DFT results

(001) trirutile zinc tantalate surface, outermost layer half a layer of ZnO2, subsurface Ta, from the bulk band edges / DFT-HSE06 / electron affinity 3.26 eV
CaAl2Si2-type BaCd2As2 [P-3m1], (10-12) surface, ending in half a plane of Ba over Cd, from the bulk band edges / r²SCAN+rVV10 / electron affinity 2.61 eV
HfSe3 [P21/m], (001) surface, ending in 2 Se over Hf, from the bulk band edges / DFT-HSE06 / electron affinity 4.83 eV
(100) AsBi2S2 surface [C2/m, no. 12], outermost layer S, subsurface Bi and As, from the bulk band edges / DFT-HSE06 / electron affinity 4.60 eV
Bi4FeS7 [C2/m], (001) surface, ending in S over Bi, from the bulk band edges / DFT-HSE06 / electron affinity 4.10 eV
SrCd2As2 [P-3m1], (10-12) surface, ending in As over Cd, from the bulk band edges / DFT-HSE06 / electron affinity 3.57 eV
TiV2O4 [Fd-3m], (100) surface, ending in half a plane of V2O4 over Ti, from the bulk band edges / r²SCAN+U / electron affinity 3.24 eV
(001) scheelite hafnium germanate surface, outermost layer 2 O, subsurface HfGe, from the bulk band edges / DFT-HSE06 / electron affinity 2.64 eV
VP4 [C2/c], (001) surface, ending in 2 P over V, from the bulk band edges / DFT-r2SCAN / electron affinity 4.93 eV
(010) HfO4V surface [C2/m, no. 12], outermost layer HfO4V, subsurface HfO4V, from the bulk band edges / r²SCAN+U / electron affinity 4.15 eV
LaSc3(BO3)4 (lanthanum scandium borate) [C2/c, no. 15], (11-1) surface plane, outermost layer O, subsurface 2 O, from the bulk band edges / DFT-HSE06 / electron affinity 1.24 eV
(111) BaCoF6Mg surface [C2/c, no. 15], outermost layer F, subsurface F and Mg, from the bulk band edges / r²SCAN+U / electron affinity 2.34 eV